{"formula": "P substituting for Si at the (113) twin boundary in C54 TiSi2", "case": "coverage of 1.4 solute atoms per nm², with c the longest axis and a the shortest", "xc": "r²SCAN", "remark": "not checked against measurements", "segregation energy at the most favourable site relative to the corresponding bulk TiSi2 site, negative if bound [eV]": -0.20}